First-principles data

1. bare (0001) surface of α-quartz SiO2, capped by siloxane (Si–O–Si) bridges, etch step (*O)SiF3 + H2O(g) → *OH + SiF3(OH)(g) (H2O breaking the last Si-O back bond; once the site has reacted with 3 HF), supercell cross-section 1.44 nm²: HSE06-D3(BJ)//r2SCAN+rVV10 with a CCSD(T) cluster correction (remark: not checked against measurements) pre-reaction adsorption energy (negative = favorable) -0.55 eV, reaction energy from separated reactants to separated products 0.23 eV, energy change on forming the adsorbed products from the separated reactants -0.39 eV, E_des of the gaseous product 0.63 eV